r2SCAN on r2SCAN+rVV10 geometries gives a surface Zn atom (bonded to 3 S, and to S of the adsorbate; 0.2 Å below the adsorbate-free surface's top heavy atom) beside intact adsorbed EtSH on bare zinc-blende ZnS(110) (coverage 0.82 per nm²) a Q_Bader of Zn (ground state) of 0.93 e and a q_Bader(Zn) with the core hole (hole charge included) of 1.41 e. r2SCAN on r2SCAN+rVV10 geometries predicts that a surface Zn atom (bonded to 2 F and O, and to N of the adsorbate; 0.2 Å below the adsorbate-free surface's top heavy atom) beside intact adsorbed aniline on fluorinated wurtzite ZnO(10-10) (F coverage 11.9 nm⁻²) (coverage 0.75 per nm²) (remark: the surface is metastable, as it has a lower form; a bond of the surface opens) has a Q_Bader of Zn (ground state) of 1.37 e and a q_Bader(Zn) with the core hole (hole charge included) of 1.95 e.